First-principles data

PBEsol run on TaCoNi2, (100) surface slab, thickness ~7 Å, Mn replacing the outermost Co atoms finished: work function Φ = 4.5 eV
HSE06 run on tetragonal ZrVGe (I4/mmm), (001) slab, 7.2 Å thin film finished: work function Φ = 3.0 eV
r²SCAN run on PtAu4Ag (Cmc21), (010) surface, 22.1 Å film (remark: doubtful: the cells may differ in a second way, such as a distortion that only some of them made, so their differences needn't come from the stated change) finished: work function Φ = 4.9 eV
PBEsol run on tetragonal Mg4MnPd5 (P4/mmm), (110) slab, 6.4 Å thin film (remark: not the ground state) finished: work function Φ = 4.2 eV
r²SCAN run on PdNi2Zn3, (110) surface slab, approximately 8 Å thick finished: work function Φ = 4.6 eV
r²SCAN run on cubic Sc2Rh6B (Fm-3m), (111) slab, 9.1 Å thin film finished: work function Φ = 4.6 eV
HSE06+D3(BJ) run on Hf2Ti2VSe10 (C2/m), sheet, 1 layer (remark: doubtful: this k-mesh is coarse for a metal) finished: work function Φ = 6.1 eV
revTPSS run on tetragonal SrMg2Ir2 (I4/mmm), (100) slab, 10.9 Å thin film finished: work function Φ = 3.7 eV
HSE06+D3(BJ) run on monoclinic NbSn2S6 (C2/m), 2D sheet, 1L (remark: doubtful) finished: work function Φ = 5.8 eV
r2SCAN+rVV10 run on tetragonal Mg4PdAl (I422), (100) slab, 6.7 Å thin film finished: work function Φ = 3.4 eV
r2SCAN+SOC run on Nb2WMoC4 (P3m1), (11-20) surface, 7.4 Å film finished: work function Φ = 4.0 eV
HSE06 run on Mg2Zn3Ga4 (Fmmm), (110) surface, 8.8 Å film (remark: doubtful: the cells may differ in a second way, such as a distortion that only some of them made, so their differences needn't come from the stated change) finished: work function Φ = 3.9 eV
optB88-vdW run on monoclinic LaY5Bi6 (C2/m), (010) slab, 13.4 Å thin film finished: work function Φ = 4.0 eV
BEEF-vdW run on half-Heusler TiRhSb, (110) slab, 6.4 Å thin film finished: work function Φ = 4.4 eV
PBEsol run on Rh4Co (I4/m), (110) surface, 12.5 Å film finished: work function Φ = 4.8 eV
r2SCAN+SOC run on Ag2Al (P21/m), (010) surface, 6.0 Å film finished: work function Φ = 4.1 eV
r²SCAN run on monoclinic Cr3CoTe8 (C2/m), 2D sheet, 2 monolayers finished: work function Φ = 5.3 eV
TM run on Ca3Mg4 (P63/m), (10-10) surface, 8.1 Å film finished: work function Φ = 2.9 eV
PBEsol run on orthorhombic BaPtZn3 (Cmc21), (110) slab, 8.1 Å thin film finished: work function Φ = 2.6 eV
r2SCAN+SOC run on Ti6VRh5 (Cmmm), (010) surface, 19.3 Å film finished: work function Φ = 4.4 eV
PBEsol run on cubic CrIrGa2 (Fm-3m), (110) slab, 4.3 Å thin film finished: work function Φ = 4.7 eV
rev-vdW-DF2 run on rhombohedral NiAgAl3 (R3m), (11-20) slab, 8.5 Å thin film finished: work function Φ = 4.3 eV
PBEsol run on cubic dimanganese arsenide (F-43m), (110) slab, 7.7 Å thin film (remark: doubtful) finished: work function Φ = 4.5 eV
r2SCAN+SOC run on tetragonal SrMgAg (P4/nmm), (100) slab, 4.5 Å thin film (remark: doubtful) finished: work function Φ = 2.5 eV